DFT results

1. [NbOF(OH)$_{4}$]2- (solvent: water), singlet state, octahedral geometry: B3LYP-D4/C-PCM with no outer waters highest harmonic wavenumber 3819 cm-1
2. C$_{10}$H$_{16}$N$_{2}$O$_{8}$ dissolved in water, singlet, protonated at amine N ×2 and carboxyl O ×2; ligand, in any protonation state: ethylenediaminetetraacetate: B3LYP-D4/C-PCM with no outer waters highest harmonic wavenumber 3689 cm-1